ReO⁻ formation by electron attachment to gas-phase ReO2 with loss of a neutral oxygen atom / B2GP-PLYP-D3(BJ)//ωB97X-D3(BJ) (remark: not checked against measurements) / thermochemical threshold energy at 0 K 5.42 eV
the gas-phase dissociative ionization e⁻ + AlH2(NMe2) → AlH2 + NMe2⁺ + 2 e⁻ / PBE0-D3(BJ)//ωB97X-D3(BJ) (remark: not checked against measurements; a ground state's spin is unsure; the ion is taken intact, though it has a lower isomer) / thermochemical threshold energy at 0 K 12.53 eV